Computed values

Within PBEsol+D3(BJ), a free-standing 2D crystal of GaTe (+3% uniaxial strain in its plane, at right angles to a shortest lattice vector) is found to have a valence band maximum below the vacuum level of 5.2 eV.
Zr5HfCN5 (P3m1) (+1.5% uniaxial strain along [1-100]) was studied in PBEsol, where its density of states within about 0.4 eV of the Fermi energy equals 0.298 states/eV per atom, its energy difference ΔE with respect to the unstrained lattice equals 2.909 meV/atom and its axial stress under uniaxial loading (tensile positive) equals 5.535 GPa.
Within PET-OMat-S (machine-learned potential), Cu8O2SeS (F-43m, cubic) is found to have an atomic volume of 17 Å^3/atom.
Within PBEsol, Hf4CN (I-4m2, tetragonal) is found to have a theoretical E_gap of 0.0 eV.
La4CuVO8 (Cmmm) was studied in PBE+U, where its magnetization M equals 0.2 μ_B/atom.
Within SevenNet-l3i5 (machine-learned potential), ScN (Fm-3m, cubic) (on the lattice of InN) is found to have a longitudinal wave speed c_L in a polycrystal of 7.746 km s⁻¹, a shear sound speed (polycrystalline) of 4.866 km s⁻¹ and a Debye temperature from elastic constants of 677.2 K. Measurements on unstrained ScN (Fm-3m) find a Debye temperature of 721 K.
Within r2SCAN, Ta5B6 (Cmmm, orthorhombic) is found to have a density of states within about 0.4 eV of the Fermi energy of 0.238 states/eV per atom.
Within PBE, ScIrPd (Imma, orthorhombic) is found to have an atomic volume of 17 Å^3/atom.
ordered W0.5Mo0.5Se2 (P-6m2, hexagonal) was studied in GFN1-xTB (tight binding), where its atomic volume equals 19 Å^3/atom.
Al3B5N8 (Cm, monoclinic) (+1% uniaxial strain along [100]) was studied in PBEsol+D3(BJ), where its CBM effective mass equals 0.40 m0.
Within PET-MAD-S 1.6+D3(BJ) (machine-learned potential), gray selenium (Se) (+6.75% shear strain between [1-100] and [0001]) (remark: doubtful: it relaxed to a cell whose proportions differ from the given one's by over 8%) is found to have a wavenumber of the lowest-lying optical phonon at the Brillouin zone centre (negative if imaginary) of 93.37 1/cm.
ordered Ca0.5Sr0.5TiO3 (Pmm2, orthorhombic) (-1.5% biaxial strain in the (001) plane) was studied in PBE, where its distance from O to its farthest first-shell neighbor equals 1.952 Å and its perpendicular strain ε_⊥ along the (001) normal equals 4.843 %.
A free-standing 2D crystal of CdF2 was studied in PBE, where its valence band maximum below the vacuum level equals 8.8 eV.
Within LDA, Ta4C5 (I4/m) (-2% biaxial strain in the (001) plane) is found to have a density of states within about 0.2 eV of the Fermi energy of 0.394 states/eV per atom.
Within PBEsol, ZrNb2MoN4 (P3m1, trigonal) is found to have an atomic volume of 11 Å^3/atom.
Within PBEsol, AgAs2 (Pnnm, orthorhombic) is found to have a density of states within about 0.2 eV of the Fermi energy of 0.256 states/eV per atom.